DFT results

- TiZrGe2 (P-6m2): r2SCAN+rVV10 Fermi-level density of states 0.683 states/eV per atom, mean Fermi velocity ⟨vF⟩ 4.301 10⁵ m/s
- Ti2CN (P4/mmm), +2% uniaxial strain along [100]: r2SCAN Fermi-level density of states 0.308 states/eV per atom, mean Fermi velocity ⟨vF⟩ 6.191 10⁵ m/s, elastic strain energy 5.979 meV per atom, applied uniaxial stress (σ > 0 for tension) 9.603 GPa
- AuSbS2 (C2/m): PBE Fermi-level density of states 0.222 states/eV per atom
- AlBSb2 (P3m1): r2SCAN Fermi-level density of states 0.033 states/eV per atom
- Mn6IrPt (P-6m2): LDA Fermi-level density of states 0.722 states/eV per atom
- Al3Sn (I4/mmm): PBE Fermi-level density of states 0.412 states/eV per atom, mean Fermi velocity ⟨vF⟩ 13.02 10⁵ m/s
- Co (Fm-3m), no spin: TPSS Fermi-level density of states 2.168 states/eV per atom, mean Fermi velocity ⟨vF⟩ 3.190 10⁵ m/s
- Ni2AgSn (Fm-3m), +2.4% biaxial strain in the (111) plane, other dimensions held: PBE Fermi-level density of states 0.627 states/eV per atom, mean Fermi velocity ⟨vF⟩ 5.749 10⁵ m/s, elastic strain energy 14.96 meV per atom, mean biaxial stress (tension positive) 6.417 GPa
- IrPtSi2 (Pmn2_1), on the lattice of IrNiSi2: PBEsol Fermi-level density of states 0.124 states/eV per atom
- NiWNb2Mo4 (P4/mmm), +1.5% biaxial strain in the (001) plane: PBEsol Fermi-level density of states 1.263 states/eV per atom
- Pd2AuAg (C2/m): PBEsol Fermi-level density of states 0.581 states/eV per atom, mean Fermi velocity ⟨vF⟩ 5.263 10⁵ m/s
- Pt2Cu2InAl (P-6m2): PBEsol Fermi-level density of states 0.299 states/eV per atom